GGA-PBE run on HgCdSeTe in R3m finished: energy of formation = -0.36 eV per atom
PET-MAD-S 1.6 (machine-learned potential) run on Mg3Zn5Te8 in Pmm2, Pmm2 order with 25% unlike pairs finished: energy of formation = -0.77 eV per atom
GGA-PBEsol run on cubic zinc(II) sulfide finished: energy of formation = -0.82 eV per atom [experiment: formation enthalpy = -205.2 kJ/mol (cubic, 298 K)]
GGA-PBE run on Re2AuAgO8 in I-4 (remark: doubtful: it includes the strain energy of another functional's geometry) finished: energy of formation = -1.15 eV per atom